Calculations on an O atom (bonded to 2 In and 2 Ga; to 1 In and 2 Ga without the defect; 3.49 Å from the defect) at an O vacancy (charge 0; the missing O was bonded to 1 In and 2 Ga; nearest metals In at 1.3 Å, Ga at 1.6 Å, In at 3.5 Å, Ga at 3.5 Å and Ga at 3.5 Å) in amorphous In-Ga mixed oxide with a molar In-to-Ga ratio of 1:1 with DFT-r2SCAN (remark: such values missed their lab check; a learned potential made the glass; includes a lasting rearrangement of the glass; the sign means little, as η is near 1) yield an electric quadrupole coupling constant C_Q of the O-17 nucleus of -2.76 MHz and an EFG tensor asymmetry of 0.97. With rev-vdW-DF2, we obtain for the band of the Si-H stretch of SiH bonded to Ge and two Si (one mode per cell) beside the reacting site before the step GeH4(g) → GeH3* + H* (at two bonded surface atoms (bare Ge and bare Ge)) on H/Si(110) (H-capped everywhere but the reacting site) (1.3 nm² surface cell) (remark: not checked against measurements) an IR intensity per cell with the field normal to the surface of 10 km/mol.